DFT results

| Compound | Symmetry | Theory | Proportion of the phonon thermal conductivity due to interband tunnelling at 300 K in r2SCAN [%] | r2SCAN BTE 4ph share of heat-carrying phonon scattering at T = 300 K [%] |
|---|---|---|---|---|
| Lu6UO12 | R-3 | r²SCAN | 9 | 15 |